According to vdW-DF-C09, a neutral interstitial C atom in LaAuAs [#156] (pure-element reservoirs, 27-atom supercell) (remark: doubtful: it includes the strain energy of another functional's geometry) has a formation energy of 2.18 eV.
At the PET-OMat-S (machine-learned potential) level, the neutral Y vacancy in Y2AgAl8 [#123] (pure-element reservoirs, 33-atom supercell) shows a formation energy of 2.40 eV.
At the DFT-PBEsol level, the neutral Rh vacancy in CaRhCu4 [#216] (pure-element reservoirs, 24-atom supercell) shows a formation energy of 0.94 eV.
According to vdW-DF2, a neutral Pd antisite on the Al site in Hf2PdAl3 [#194] (pure-element reservoirs, 36-atom supercell) (remark: doubtful: it includes the strain energy of another functional's geometry) has a formation energy of -0.11 eV.
At the optB88-vdW level, the neutral In vacancy in Zr6RuIn [#148] (pure-element reservoirs, 32-atom supercell) (remark: doubtful: it includes the strain energy of another functional's geometry) shows a formation energy of 3.17 eV.
According to DFT (LDA), the neutral Te vacancy in Zr3Te2 [#139] (25-atom host supercell, Zr-rich regime) (remark: doubtful: it includes the strain energy of another functional's geometry) has a formation energy of 1.69 eV.
According to r²SCAN+D3(BJ), a neutral Bi antisite on the Te site (6-fold site) in Bi10Te3 [#166] (52-atom host supercell, Bi-rich regime) has a formation energy of 0.32 eV.
According to r²SCAN+SOC, the neutral Te vacancy (site 2 of 4) in ordered Sn0.4Ge0.6Se0.2Te0.8 [#8] (pure-element reservoirs, 30-atom supercell) (remark: doubtful: it includes the strain energy of another functional's geometry) has a formation energy of 2.26 eV.
At the DFT-HSE06 level, a neutral B vacancy in HfZr2B6 [P-31m] (27-atom cell, from the pure elements) (remark: doubtful: it includes the strain energy of another functional's geometry) shows a formation energy of 3.79 eV.
At the r²SCAN+rVV10 level, the neutral Bi vacancy (7-fold site) in MnBi2S4 [#12] (pure-element reservoirs, 28-atom supercell) (remark: not the ground state; doubtful: it includes the strain energy of another functional's geometry) shows a formation energy of 2.70 eV.
At the N12 level, the neutral Fe vacancy (site 2 of 6) in MnFe14Co [#65] (pure-element reservoirs, 32-atom supercell) (remark: doubtful: it includes the strain energy of another functional's geometry) shows a formation energy of 2.33 eV.
According to PET-OMat-S (machine-learned potential), the neutral Y vacancy (12-fold site) in Y2Ge [#157] (27-atom host supercell, Y-rich regime) has a formation energy of 1.52 eV.